First-principles data

When Nb3Au2 (space group I4/mmm) (+3% uniaxial strain along [100], other dimensions held) is calculated with PET-OMat-S (machine-learned potential), the strain energy per atom is 10.66 meV/atom and the σ_uniaxial (tensile > 0) is 6.134 GPa. We ran LDA on In2GaAlSb3As (space group P1) (-1% biaxial strain in the (001) plane) and found that its strain energy per atom is 1.507 meV/atom and its average in-plane stress (tensile positive) is -0.838 GPa. We ran PBEsol on Ga4P2AsSb (space group P3m1) (-1% uniaxial strain along [1-100]) and found that its strain energy per atom is 0.517 meV/atom and its σ_uniaxial (tensile > 0) is -0.918 GPa. When Cd3ZnS3Te (space group P3m1) (+3% biaxial strain in the (0001) plane) is calculated with r2SCAN, the strain energy per atom is 12.19 meV/atom and the average in-plane stress (tensile positive) is 2.400 GPa. We ran r2SCAN on In2Ga2AlAs5 (space group I-4m2) (-0.8% biaxial strain in the (001) plane) and found that its strain energy per atom is 1.034 meV/atom and its average in-plane stress (tensile positive) is -0.839 GPa. When LiIrSe2 (space group R-3m) (-3% biaxial strain in the (11-20) plane) is calculated with r2SCAN, the strain energy per atom is 13.03 meV/atom and the average in-plane stress (tensile positive) is -3.904 GPa. We ran GFN1-xTB (tight binding) on spinel zinc gallate (space group Fd-3m) (+3% uniaxial strain along [110]) and found that its strain energy per atom is 3.021 meV/atom and its σ_uniaxial (tensile > 0) is 2.708 GPa. We ran r2SCAN on rhombohedral LaAlO3 (space group R-3c) (+0.75% shear strain between [1-100] and [11-20]) (remark: doubtful: the cell may not be fully relaxed) and found that its strain energy per atom is 0.202 meV/atom and its σ_shear is 0.862 GPa. When SrAlF6 (space group Fm-3m) (+1.2% biaxial strain in the (001) plane) is calculated with PET-MAD-S 1.6 (machine-learned potential), the strain energy per atom is 2.198 meV/atom and the average in-plane stress (tensile positive) is 1.571 GPa. When ScAl3N4 (space group Pm) (+3% biaxial strain in the (100) plane, other dimensions held) is calculated with vdW-DF2, the strain energy per atom is 25.29 meV/atom and the average in-plane stress (tensile positive) is 10.76 GPa. When Ba3OS2 (space group P-3m1) (+2.4% uniaxial strain along [1-100]) is calculated with r2SCAN, the strain energy per atom is 2.225 meV/atom and the σ_uniaxial (tensile > 0) is 1.017 GPa. When rhombohedral boron nitride (-0.75% biaxial strain in the (0001) plane) is calculated with r2SCAN+rVV10, the strain energy per atom is 3.753 meV/atom and the average in-plane stress (tensile positive) is -8.876 GPa.